ordered Mg0.125Zn0.875Se in F-43m, Na_{Mg} center, ordered alloy by DD-RSH-CAM (remark: this charge state isn't settled) => d_min(Na–Se), q = +1 2.54 angstrom, off-center displacement of Na (charge state +1) 0.73 angstrom, d_min(Na–Se), q = 0 2.64 angstrom, off-center displacement of Na (charge state 0) 0.21 angstrom